Computed values

Q: What does r2SCAN+U shifted to the HSE06 gap give for rhombohedral RaCo₂(AsO₄)₂ in R3̄?
A: The onset of direct absorption at 1 per μm is 4.18 eV, the computed onset above band gap is 0.50 eV, the onset of direct absorption at 10 per μm is 5.67 eV, the direct absorption at 589 nm is 0.00 per μm and the efficiency of an ideal solar cell 0.5 μm thick by direct absorption is 0.0 %.

Q: What does r2SCAN meta-GGA give for monoclinic La₈PdAg₂ in C2/m?
A: The states at the Fermi level is 0.84 per eV per atom.

Task: estimate the r2SCAN meta-GGA result for tetragonal RbNa₂AsO₄ in I4̄2m.
Answer: electrons per atom (filled shells, O 2p) 5.1 and band centre from the valence band top (filled shells, O 2p) -1.40 eV

Task: estimate the r2SCAN meta-GGA result for monoclinic Sc₅Ga in Cm.
Answer: states at the Fermi level 0.58 per eV per atom

Q: What does r2SCAN+rVV10 give for HgHI in C2?
A: The mean Bader basin volume (Hg) is 30.2 Å³, the mean Bader basin volume (H) is 9.8 Å³ and the mean Bader basin volume (I) is 45.0 Å³.

Task: estimate the r2SCAN meta-GGA result for orthorhombic La₂Ni₄Ga₅ in Fmmm.
Answer: states at the Fermi level 0.43 per eV per atom

Q: What does r2SCAN+rVV10 give for triclinic TaBrCl₄ in P1̄?
A: The volume is 27.1 Å³/atom.

Q: What does r2SCAN meta-GGA give for hexagonal ZrAuZn₄ in P6/mmm?
A: The mean Bader charge (Zr) is 1.47 e, the mean Bader charge (Au) is -0.94 e and the mean Bader charge (Zn) is -0.13 e.

Q: What does r2SCAN meta-GGA give for tetragonal La₂TiPt₄Si₃ in P4̄m2?
A: The volume is 18.7 Å³/atom.

Q: What does r2SCAN+U shifted to the HSE06 gap give for monoclinic Cs₂ZnFe₃F₁₂ in C2/m?
A: The refractive index at long wavelengths is 1.58, the electronic permittivity is 2.48, the refractive index at 589 nm is 1.58, the birefringence at long wavelengths is 0.078, the birefringence at 589 nm is 0.036 and the onset of direct absorption at 1 per μm is 1.25 eV.

Q: What does r2SCAN meta-GGA give for Cs3Cu20Te13 in Fm-3?
A: The computed band gap is 0.00 eV.

Q: What does r2SCAN+rVV10 give for WO2Cl2 in Pmc21?
A: The hole mass (along c) is 1.3 m_e, the hole mass (along a) is 2.6 m_e and the hole mass (along b) is 8.8 m_e.

Q: What does r2SCAN meta-GGA give for orthorhombic Ti₆RhPd₅ in Immm?
A: The elastic constant (C44) is 79.8 GPa, the elastic constant (C55) is 106 GPa and the elastic constant (C66) is 79.3 GPa.

Task: estimate the r2SCAN+U result for tetragonal Sr₄FeSnO₈ in P4/mmm.
Answer: plasma frequency 1.59 eV, rms Fermi velocity 5.69 ×10⁵ m/s, resistivity times mean free path 114 ×10⁻¹⁶ Ω m², lowest plasma frequency 0.02 eV, highest plasma frequency 1.94 eV and resistivity times mean free path along best axis 76.1 ×10⁻¹⁶ Ω m²

Q: What does r2SCAN+rVV10 give for orthorhombic ordered InSe₀.₇₅S₀.₂₅ in Pmn2₁ (remark: elastically unstable)?
A: The elastic constant (C11) is 48.0 GPa, the elastic constant (C12) is 7.2 GPa, the elastic constant (C13) is 4.5 GPa, the elastic constant (C22) is 21.8 GPa, the elastic constant (C23) is 2.7 GPa and the elastic constant (C33) is 39.3 GPa.

Q: What does r2SCAN meta-GGA give for tetragonal Sr₂Mg in I4/mmm?
A: The shear modulus is 10.5 GPa, the Young's modulus is 25.9 GPa, the Poisson ratio is 0.23, the density is 2.54 g/cm³, the hydrostatic bulk modulus is 16.2 GPa and the universal anisotropy index is 0.70.